Formula, Case, Functional, Remark, Nuclear quadrupole coupling constant C_Q of ¹⁷O [MHz]
amorphous InGaZnO4, "O atom (bonded to 2 Ga and 1 Zn; 2.63 Å from the defect) at an O vacancy holding one H (charge +1; as H on metal; the missing O was bonded to 1 In, 2 Ga and 1 Zn; nearest metals Ga at 1.8 Å, Zn at 2.1 Å, In at 2.3 Å, Ga at 2.3 Å and Ga at 3.4 Å)", LAK on r2SCAN geometries, such values missed their lab check; a learned potential made the glass, 5.45